DFT results

crystal	symmetry	case	method	remark	result
ordered K0.5Na0.5TaO3	Amm2	-1.5% biaxial strain in the (100) plane	HSE06@PBE	-	computed bandgap energy 4.03 eV
CaInAlSe4	I-4	-	PBEsol	doubtful	hole effective mass (harmonic mean over directions) 1.105 mₑ
Sn3Mg3Se2Te4	C2/m	+2% uniaxial strain along [001]	HSE06	-	computed bandgap energy 0.36 eV
Mn2IrRh2PtAl2	P-4m2	P-4m2 order with 33% unlike pairs	r2SCAN+rVV10	-	mean atomic volume 13.7 Å³/atom
Ni3Pt2B2	C2/m	at 3 GPa	LDA (VWN)	-	computed bandgap energy 0.00 eV
ordered Si0.5Sn0.5	P-3m1	+1% uniaxial strain along [11-20]	PBEsol	-	mean atomic volume 27.0 Å³/atom
Al2CoIr2FeZr2	P-4m2	-	r2SCAN	-	N(E) within ~0.2 eV of EF 0.156 states/eV per atom; DOS spin polarization near EF 71.96 %; largest local magnetic moment (spin contribution) 1.361 Bohr magnetons
IrMo3V4	P4/mmm	-	SevenNet-0 (machine-learned potential)	without LO-TO splitting	highest phonon wavenumber at q = 0 (without LO–TO splitting) 245 cm^-1
CrPd8	I4/mmm	spins alternating (110) planes	r2SCAN	-	N(E) within ~0.4 eV of EF 1.266 states/eV per atom; largest local magnetic moment (spin contribution) 3.177 Bohr magnetons
PtNi2Co2Fe	Amm2	Amm2 order with 50% unlike pairs	r2SCAN	-	heat of formation -0.12 eV atom⁻¹
Ga4NiFe2Y	R-3m	-	r2SCAN+rVV10	-	N(E) within ~0.2 eV of EF 0.454 states/eV per atom; DOS spin polarization near EF -12.03 %; largest local magnetic moment (spin contribution) 2.579 Bohr magnetons
delafossite ScCuO2	R-3m	+4.5% biaxial strain in the (11-20) plane	HSE06	-	CBM effective mass 0.66 mₑ
Co5Al4	I4/mmm	-	r2SCAN	doubtful: the cell is unstable against strain in DFT	B0 158 GPa
ZrSnSi2O8	I-4	-3% biaxial strain in the (001) plane	MS-B86bl	doubtful	hole effective mass (harmonic mean over directions) 1.725 mₑ
Pt4TaSe8Te2	P3m1	-	HSE06+D3(BJ)	doubtful: it includes the strain energy of another functional's geometry	heat of formation -0.39 eV atom⁻¹
Zr3Nb3Ir2	Pmm2	on the lattice of Ti3Nb3Ir2	r2SCAN-L	-	N(E) within ~0.2 eV of EF 0.749 states/eV per atom
PdFe3Mn4	Fmmm	-	PBEsol	-	calculated density 8.902 g/cm3; average nearest-neighbor distance ⟨dNN⟩ 2.458 Å; lattice parameter a 5.614 Å; unit-cell edge length b 8.070 Å; lattice parameter c 8.132 Å; mean distance between the palladium site and the 8 closest atoms 2.464 Å
ordered Cs0.25Rb0.75GdSe2	R-3m	-	r2SCAN	-	computed bandgap energy 2.03 eV
Pd4NdCa3	P4/mmm	-	MACE-MPA-0 (machine-learned potential)	-	minimum optical phonon frequency ω_min at the Γ point (imaginary modes negative) 39.64 cm^-1
ordered Ba0.5Sr0.5Al2O4	P-31m	-	HSE06	-	mean atomic volume 13.6 Å³/atom
PdCN2	Cmcm	on the lattice of NiCN2	r2SCAN	doubtful: a missing or small moment may come from starting with too little spin, or none	N(E) within ~0.4 eV of EF 0.284 states/eV per atom
Sn2VHfS8	P3m1	spins alternating (10-10) planes	r2SCAN+D3(BJ)	doubtful: it includes the strain energy of another functional's geometry	energy relative to the solution obtained from ferromagnetic initial spins 74.80 meV per V atom
PdZr3Hf3Sb2	P-62m	-	r2SCAN	-	N(E) within ~0.2 eV of EF 0.578 states/eV per atom
ordered Mg2TeI1.5Br0.5	Cm	-	PET-OMat-S+D3(BJ) (machine-learned potential)	-	mean atomic volume 29.5 Å³/atom
2H-YCuO2	P63/mmc	-4.5% biaxial strain in the (0001) plane	PBEsol	-	mean atomic volume 14.2 Å³/atom
PtZr2S6	P-31m	+1% biaxial strain in the (0001) plane	HSE06+D3	-	lattice parameter a 6.217 Å; lattice parameter c 6.053 Å; calculated density 4.670 g/cm3; average nearest-neighbor distance ⟨dNN⟩ 2.446 Å; shortest Pt–neighbor distance in the first coordination shell 2.414 Å; distance from platinum to the furthest atom in its first coordination sphere 2.414 Å
Zr2BiScBa2O9	Cmmm	-	r2SCAN	doubtful	hole effective mass (harmonic mean over directions) 1.724 mₑ
Fr3HI2	P-3m1	-	HLE17	-	computed min. direct gap 4.122 eV
Ni2BC	P-1	-	PET-OMat-S (machine-learned potential)	-	mean atomic volume 8.6 Å³/atom
Pd2BiTe	P-6m2	+2.4% uniaxial strain along [1-100]	HISS	-	mean atomic volume 21.8 Å³/atom
Co4RhRu	C2/m	-	HSE03	doubtful: the cells may be in different spin or electronic states, so their differences needn't come from the stated change	net magnetic moment μ 1.79 μ_B/atom
C18H10Se2	P2_1/c	-	rVV10	without LO-TO splitting	highest phonon wavenumber at q = 0 (without LO–TO splitting) 3119 cm^-1